Computed values

HSE run on Si2N2O [Cmc21], Cr on Si's site, charge -1, spin 3/2, about C1 symmetry finished: total spin population on the Cr atoms = 2.76 electrons, total spin population on the N atoms = 0.10 electrons, total spin population on the O atoms = 0.07 electrons, total spin population on the Si atoms = 0.06 electrons
r2SCAN on HSE06 geometries run on anatase TiO2 [I41/amd], Cr on Ti's site, charge +1, spin 1/2, about Cs symmetry finished: total spin population on the Cr atoms = 1.10 electrons, total spin population on the O atoms = -0.14 electrons, total spin population on the Ti atoms = 0.04 electrons
DD-PBE0 on HSE06 geometries run on diamond cubic Si, Ga_Si-Cr_i complex, charge 0, spin 5/2, about C3v symmetry finished: total spin population on the Cr atoms = 3.69 electrons, total spin population on the Ga atoms = 0.07 electrons, total spin population on the Si atoms = 1.24 electrons
PBEsol on HSE06 geometries run on rutile GeO2 [P4_2/mnm], Cr_Ge defect, charge 0, spin 1, about D2h symmetry finished: total spin population on the Cr atoms = 1.90 electrons, total spin population on the Ge atoms = 0.05 electrons, total spin population on the O atoms = 0.06 electrons
r2SCAN on HSE06 geometries run on monoclinic ZrO2, Cr_Zr defect, charge +1, spin 1/2, about C1 symmetry finished: total spin population on the Cr atoms = 1.13 electrons, total spin population on the O atoms = -0.15 electrons, total spin population on the Zr atoms = 0.02 electrons